Computed values

Crystal  Space group  System  Theory  Result
MnB4  Pnnm  -  r²SCAN+SOC  computed Eg 0.00 eV
Be3CuS4  P-43m  -  RPA@r²SCAN  heat of formation -1.01 eV per atom
CrRu2 (100) surface  Pnma  7.7 Å thick film  DFT (LDA)  work function φ 4.46 eV
PtNiGe2 (010) surface  P2_1/m  9.0 Å thick film  DFT-PBEsol  density of states N(E) averaged over approximately EF ± 0.2 eV 0.511 states/eV per atom